Computed values

RPBE run on NbSi2 (niobium disilicide) (space group P6_222, hexagonal), P on Si's site near Si on Nb's site (remark: not checked against measurements) finished: formation energy relative to that of off-center P on Nb's site = -0.06 eV
ωB97M-V//r²SCAN+rVV10 run on fluorinated monoclinic ZrO2(-111), with 18.0 F per nm², reaction Zr* + 4 F* + 2 Zn(C2H5)2(g) → Zr vacancy + ZrF2(C2H5)2(g) + 2 ZnF(C2H5)(g) at a top Zr atom (originally bonded to 6 F; already out on the surface, 6.4 Å from its lattice site), in a rebuilt form of the surface, 1.33 nm² cell (remark: r2SCAN+rVV10 missed its lab check on which materials etch; the surface has many rebuilt forms, and lower ones may exist; the surface is metastable, as it has a lower form) finished: overall reaction energy per atom removed = 4.94 eV
hybrid DFT (HSE06) run on wurtzite AlN (space group P63mc), Hf on Al's site next to Hf on Al's site, charge -1, spin 1/2, about Cs symmetry, nucleus: Al with 4 N at 1.80 to 1.90 Å, 3.2 Å from the atom with the most spin, mean of 2 alike finished: quadrupole coupling eQVzz/h of ²⁷Al = 4.12 MHz, field-gradient asymmetry η = 0.66, net spin on the atom (in its Voronoi cell) = 0.004 electrons, net s spin on the atom (in its PAW sphere) = 0.002 electrons, net p spin on the atom (in its PAW sphere) = 0.002 electrons
PBEsol on rescaled r²SCAN geometries run on NbAs (niobium monoarsenide) (space group I4_1md, tetragonal), (001) cleavage, NbAs-type, cleaved between atomic layers 1.97 Å apart to give Nb- and As-terminated surfaces (remark: not checked against measurements; the clean faces are a reconstruction, which may need heat to form) finished: relaxed work of separation (both faces together, in the 1×1 cell) = 2.60 J/m²
RPBE//rev-vdW-DF2 run on the reaction AlH3(N(CH3)3)* → AlH3* + N(CH3)3* on Mo(110) precovered with 5.3 Br per nm², 1.12 nm² cell (remark: the layer rearranges into a higher form than its reference, and a lower one may exist; only an estimate, as no saddle converged) finished: energy of the transition state relative to the gas-phase reactant = -0.25 eV
r²SCAN+rVV10 run on 4H-SiC(0001) surface with every top-layer Si capped by one H, after 6.1 H per nm² are exchanged for I, cell area 0.98 nm² (remark: on the hexagonally stacked one of this polytype's two terraces) finished: number of broken back bonds in the cell = 0
DFT (r2SCAN) run on amorphous ternary oxide containing gallium and zinc in a mole ratio of 2 to 1, O atom (bonded to 1 Ga and 3 Zn; to 1 Ga and 2 Zn without the defect; 2.69 Å from the defect) at interstitial H (charge -1; as H on metal; nearest metals Ga at 1.6 Å, Zn at 1.8 Å, Ga at 2.9 Å, Ga at 3.2 Å and Zn at 3.2 Å) (remark: such values missed their lab check; a learned potential made the glass; usually not the lowest form at this charge; the sign means little, as η is near 1) finished: quadrupole coupling C_Q of ¹⁷O = 3.56 MHz, field-gradient asymmetry η = 0.92
DFT (r2SCAN) run on amorphous ternary oxide containing indium and zinc in a mole ratio of 1 to 5, Zn atom (bonded to 4 O; 3.65 Å from the defect) at an O vacancy holding one H (charge -1; as H on metal; the missing O was bonded to 4 Zn; nearest metals Zn at 1.9 Å, Zn at 1.9 Å, Zn at 2.0 Å, Zn at 2.5 Å and In at 3.0 Å) (remark: not checked against measurements; a learned potential made the glass; it may ionize in a larger cell; metals trap two of the electrons, and in HSE06 such forms are almost never as stable as charge +1; without the cell's charged background, about 0.2 eV higher per unit of positive charge; with the core hole its sign may differ) finished: initial-state Zn 1s binding-energy shift (relative to its element's mean in the defect-free film) = -0.01 eV, initial-state Zn 1s binding-energy shift (relative to the same atom without the defect) = 0.15 eV